Calculated properties

| Crystal | System | Theory | Remark | Result |
|---|---|---|---|---|
| Ta/N co-substituted polar orthorhombic HfO2, Ta at 3.12% of the cation sublattice and N at 1.56% of the anion sublattice | cell and ions relaxed to zero stress, single Hf31TaO63N SQS cell | r²SCAN+rVV10 | - | effective coordination number of Ta 6.5; mean bond length of Ta 2.058 Å; effective coordination number of Hf 6.8; mean bond length of Hf 2.132 Å; effective coordination number of O 3.4; mean bond length of O 2.129 Å |
| tetragonal polymorph of ZrO2 (P42/nmc) with 3.12% of its cation sites taken by Ca and 6.25% by Ta | cell and ions relaxed to zero stress, single Zr29Ta2CaO64 SQS cell | r²SCAN+rVV10 | - | effective coordination number of Ta 4.7; mean bond length of Ta 1.952 Å; effective coordination number of Zr 6.7; mean bond length of Zr 2.156 Å; effective coordination number of Ca 7.7; mean bond length of Ca 2.340 Å |
| non-polar Pbcn phase of Hf0.5Zr0.5O2 with 3.12% of the cations replaced by Ga and 3.12% by Ta | cell and ions relaxed to zero stress, single Hf15Zr15GaTaO64 SQS cell | r²SCAN+rVV10 | - | effective coordination number of Ta 5.8; mean bond length of Ta 1.984 Å; effective coordination number of O 2.9; mean bond length of O 2.080 Å |
| KTaO3 (perovskite) | epitaxial (001) film, -1% in-plane biaxial strain, P4mm symmetry | r²SCAN+rVV10 | not checked against measurements | effective coordination number of Ta 6; largest displacement of Ta from its ideal site 0.05 Å; largest displacement of O from its ideal site 0.00 Å |
| perovskite AgTaO3 | stress-free, space group R-3c | r²SCAN+rVV10 | not checked against measurements | effective coordination number of Ta 6; largest displacement of Ta from its ideal site 0.00 Å; largest displacement of O from its ideal site 0.34 Å |
| rutile TiO2 with 4 Ti replaced by In and 4 by Ta in a supercell of 8 formula units | stress-free P-421m cell, most stable atomic arrangement found | r²SCAN+rVV10 | not checked against measurements | effective coordination number of Ta 5.9; largest displacement of Ta from its ideal site 0.02 Å; largest displacement of O from its ideal site 0.16 Å |
| polar orthorhombic (Pca21) Hf0.5Zr0.5O2 with Al on 3.12% of the cation sites and Ta on 3.12% of the cation sites | stress-free, one quasi-random Hf15Zr15AlTaO64 cell | r²SCAN+rVV10 | - | effective coordination number of Ta 6.5; mean bond length of Ta 2.042 Å; effective coordination number of O 3.4; mean bond length of O 2.125 Å |
| m-phase Hf0.5Zr0.5O2 (P21/c) containing lutetium at 12.5% and tantalum at 12.5% of all cations | cell and ions relaxed to zero stress, single Hf12Zr12Lu4Ta4O64 SQS cell | r²SCAN+rVV10 | - | effective coordination number of Ta 6.5; mean bond length of Ta 2.043 Å; effective coordination number of O 3.4; mean bond length of O 2.128 Å |